Simulation summary

Experiment gives SiO2 (P6222) a density of 2.533 g/cm³ (high quartz (hexagonal, called α in source), high-temperature form) and a = 4.999, c = 5.457 Å (high quartz). At the PBEsol level, hexagonal SiO2 (silicon(IV) oxide) (P6_222, No. 180) shows a D_calc of 2.404 g/cc, an average nearest-neighbor distance of 1.617 Å, a cell length a of 5.083 Å, a lattice constant c of 5.563 Å and a shortest Si nearest-neighbor distance of 1.617 Å. At the r2SCAN level, tetragonal W2MoPd3Si3 (I4mm, No. 107) shows a D_calc of 11.07 g/cc, an average nearest-neighbor distance of 2.629 Å, a cell length a of 3.221 Å, a lattice constant c of 25.07 Å and a mean distance between the palladium site and the 10 closest atoms of 2.739 Å.